DFT (r2SCAN) gives tetragonal CaYPd$_{4}$Si$_{2}$P$_{2}$ in P4mm (+3% strain along the [110] axis, no transverse cell relaxation) a density of states within about 0.2 eV of the Fermi level of 0.398 states/eV per atom, an energy relative to the unstrained cell of 7.389 meV/atom and a uniaxial stress, positive in tension of 4.517 GPa.

DFT (r2SCAN) gives Cu2O in Imma a density of states within about 0.2 eV of the Fermi level of 0.062 states/eV per atom.

DFT-PBEsol predicts that MoSi2-type Ti2Pd in I4/mmm has a density of states within about 0.2 eV of the Fermi level of 0.621 states/eV per atom and a mean Fermi velocity of 4.233 10⁵ m/s.

DFT-PBEsol predicts that La2NiVO6 in R-3 (at 4.5 GPa) has a density of states within about 0.2 eV of the Fermi level of 0.487 states/eV per atom, a spin polarisation near the Fermi level of -99.91 % and a largest spin moment on one atom of 1.385 μB.

DFT (LDA) gives trigonal Hf$_{6}$CN$_{2}$ in P$\bar{3}$1m (-1.5% biaxial strain parallel to (10$\bar{1}$0)) a density of states within about 0.2 eV of the Fermi level of 0.868 states/eV per atom.

DFT (r2SCAN) predicts that tetragonal Cu$_{2}$ZnPbSe$_{4}$ in I$\bar{4}$2m has a density of states within about 0.2 eV of the Fermi level of 0.276 states/eV per atom.

r²SCAN+rVV10 predicts that cubic PtTaF$_{6}$ in Fm$\bar{3}$m has a density of states within about 0.2 eV of the Fermi level of 1.002 states/eV per atom.

hybrid DFT (HSE06) predicts that cubic V$_{3}$Co in Pm$\bar{3}$n (+1% biaxial strain parallel to (110)) has a density of states within about 0.2 eV of the Fermi level of 0.344 states/eV per atom, an energy relative to the unstrained cell of 3.132 meV/atom and a mean in-plane stress, positive in tension of 4.162 GPa.

BEEF-vdW predicts that Rh7Ag in Fm-3m has a density of states within about 0.2 eV of the Fermi level of 1.704 states/eV per atom, a shear modulus (Hill average) of 105.7 GPa, a Young's modulus (Hill average) of 270.8 GPa, an elastic constant C11 of 299.9 GPa, an elastic constant C12 of 159.7 GPa and an elastic constant C44 of 139.2 GPa.

DFT (LDA) gives hexagonal zirconium monoxide in P$\bar{6}$2m (at 20 gigapascals) a density of states within about 0.2 eV of the Fermi level of 0.041 states/eV per atom.

hybrid DFT (HSE06) gives trigonal LaLuCu$_{2}$Ni$_{2}$ in P$\bar{3}$m1 a density of states within about 0.2 eV of the Fermi level of 0.370 states/eV per atom.

DFT (r2SCAN) gives tetragonal Pd$_{2}$Co$_{3}$Pt$_{2}$Ni in I$\bar{4}$m2 (in the Fe$_{2}$Co$_{3}$Pt$_{2}$Ni lattice) a density of states within about 0.2 eV of the Fermi level of 0.793 states/eV per atom, a spin polarisation near the Fermi level of -59.64 % and a largest spin moment on one atom of 2.107 μB.